r2SCAN predicts that monoclinic Mg₃V₂O₅ (space group #11) has a site magnetic moment (max.) of 2.11 μB, a μ_0M of 0.00 T and an energy of the lowest non-ferromagnetic order relative to the ferromagnetic state of -291 meV per magnetic atom.
r2SCAN predicts that tetragonal LiGdCu₂F₈ (space group #97) (remark: the magnetic order is undecided) has a site magnetic moment (max.) of 6.87 μB, a μ_0M of 0.41 T and an energy of the lowest non-ferromagnetic order relative to the ferromagnetic state of -3 meV per magnetic atom.